a shorted capacitor of wurtzite Al0.67Sc0.33N (0001) on Pt(111) and under Pd(111), 8 cation planes thick, ordered alloy with zigzag chains of the rarer cation, fcc Pt and fcc Pd strained to fit the film, abrupt single-domain model, polarized away from the top interface
functional: r2SCAN+rVV10
remark: the same calculation in HSE06 missed its lab check
electron barrier (interface that the polarization points away from): 2.05 eV
electron barrier (interface that the polarization points toward): 2.15 eV
hole barrier (interface that the polarization points away from): 1.25 eV
hole barrier (interface that the polarization points toward): 1.14 eV